First-principles data

formula & symmetry & functional & theoretical density [g/cm^3] & decomposition energy ΔEd (compound minus competing phases) [meV/atom] & atomisation energy per atom [eV/atom] \\
\hline
Ba₉Pb₁₆Zr₈O₂₅Se₂S₁₄ & I4/mmm & r2SCAN & 6.96 & 13 & 5.36 \\